Formula & Symmetry & Case & Method & Result \\
\hline
MgSc2Co & P4/mmm & (110) facet, 4.4-Å-thick slab & WC & magnetic moment 0.00 μB/atom \\
MgAu4CuAl2 & R-3m & - & hybrid DFT (HSE06) & DOS within ~0.2 eV of EF 0.213 states/eV per atom \\
Nb4InC2Bi & P-6m2 & - & MACE-MPA-0 (machine-learned potential) & ΔHf -0.37 eV per atom \\
corundum-type In2O3 & R-3c & Sc_In defect, site fraction 1/16 & DFT (r2SCAN) & ΔE_sub -4.88 eV \\